When Cd on Mg's site in MgZnO2 in Pmc21 (an ordered alloy) is calculated with r²SCAN, the nearest-neighbour Cd–O distance, charge state +1 is 2.14 angstrom, the displacement of Cd from the lattice site in charge state +1 is 0.09 angstrom, the nearest-neighbour Cd–O distance, charge state 0 is 2.17 angstrom and the displacement of Cd from the lattice site in charge state 0 is 0.01 angstrom.

We ran r²SCAN on a Cd-on-Hf substitution (Cd_Hf) in tetragonal HfO2 and found that its nearest-neighbour Cd–O distance, charge state 0 is 2.22 angstrom and its displacement of Cd from the lattice site in charge state 0 is 0.13 angstrom.